First-principles data

α-GaPO4 (P3_121, #152), +4.5% shear, axes [1-100] and [0001] by DFT-PBE → strain energy per atom 3.232 meV/atom, shear stress 1.697 GPa
Co4MoNb (F-43m, #216) by DFT-PBEsol → electronic density of states near the Fermi level (within about 0.2 eV) 1.799 states/eV per atom
In2TlKC2 (P-6m2, #187) by PET-MAD-S 1.6 (machine-learned potential) → K0 49 GPa
AlGaO3 (Cm, #8), +0.8% biaxial strain parallel to (001) by PET-MAD-S 1.6 (machine-learned potential) → volume per atom 10.1 A^3/atom